DFT results

Crystal & Space group & System & Functional & Result \\
\hline
Rb$_{8}$Sr$_{6}$Lu$_{6}$SnTe$_{7}$O$_{42}$ & R$\bar{3}$, #148 & - & r2SCAN & modulus of elasticity in shear 93 GPa; Young modulus 230 GPa \\
Nb$_{3}$InBi & I4/mmm, #139 & - & r2SCAN+rVV10 & volume 20.3 Å^3/atom \\
CaV$_{4}$CoInSi & Pmma, #51 & - & r2SCAN & ΔE$_{f}$ -0.39 eV/atom \\
V$_{9}$Cr$_{3}$Ni$_{4}$ & P$\bar{4}$2m, #111 & double counting: fixed, bands: pbesol, kelvin: 600 & PBEsol+DMFT at 600 K with a fixed double counting, paramagnetic & DMFT spectral gap in the paramagnetic state 0.0 eV; m*/m$_{band}$ (DMFT) 1.50; linear specific-heat coefficient γ (DMFT, per f.u.) 127.0 mJ/(mol K²); largest long-lived local moment along one axis in paramagnetic DMFT 0.87 μB; largest equal-time local moment along one axis in DMFT 2.21 μB \\
LiBe$_{4}$P$_{3}$ & Cmcm, #63 & - & AFQMC on cohesion (against r2SCAN) & AFQMC correction to E$_{coh}$ -0.09 eV/atom \\
AuRuF$_{7}$ & P2$_{1}$/c, #14 & - & HSE06+D3 & computed band-gap energy 2.27 eV \\
AlO(NO$_{3}$) & P6$_{1}$, #169 & (21$\bar{3}$0) slab & r2SCAN & E$_{surf}$ 0.47 J m⁻² \\
CaMgCu$_{4}$ & F$\bar{4}$3m, #216 & - & r2SCAN & ΔE$_{f}$ -0.12 eV/atom \\